Calculated properties

orthorhombic Ag2CoTe2 (Ibam, no. 72)
functional: r²SCAN
magnetic moment: 0.00 μ_B/atom

monoclinic Th2Ni3S2 (P21/c, no. 14)
functional: r²SCAN
magnetic moment: 0.00 μ_B/atom

cubic Rb2AgCrF6 (Fm-3m, no. 225)
functional: r²SCAN+U
magnetic moment: 0.00 μ_B/atom

monoclinic Ba2Cd2As3 (C2/m, no. 12)
functional: HSEsol
magnetic moment: 0.00 μ_B/atom

orthorhombic Ba2CuF6 (Cmce, no. 64)
functional: PBEsol
remark: the magnetic order is undecided
magnetic moment: 0.11 μ_B/atom

Sc2RhSi2 (Immm)
functional: r²SCAN
magnetic moment: 0.00 μ_B/atom

orthorhombic AgCoF3 (Cmmm, no. 65)
functional: r²SCAN+U
magnetic moment: 0.00 μ_B/atom

PrCu2O4 (C2/c)
functional: PBE
remark: 4f moments left out
magnetic moment: 0.00 μ_B/atom

CsCrCl2F (I4/mcm)
functional: r²SCAN+rVV10
magnetic moment: 0.00 μ_B/atom

BaCdO2 (Pnma)
functional: r²SCAN
magnetic moment: 0.00 μ_B/atom

monoclinic CoV2O5 (C2/c, no. 15)
functional: r²SCAN+U
magnetic moment: 0.62 μ_B/atom

CdZn9 (P-6m2)
functional: r²SCAN
magnetic moment: 0.00 μ_B/atom

cubic Ac2AgHg (Fm-3m, no. 225)
functional: r²SCAN
magnetic moment: 0.00 μ_B/atom

Li5Sr2Ni2N4 (I4/mmm)
functional: PBE
magnetic moment: 0.00 μ_B/atom

cubic HfTaFe4 (F-43m, no. 216)
functional: r²SCAN
magnetic moment: 1.24 μ_B/atom

monoclinic Ti5NbO12 (C2/m, no. 12)
functional: r²SCAN
remark: the magnetic order is undecided
magnetic moment: 0.05 μ_B/atom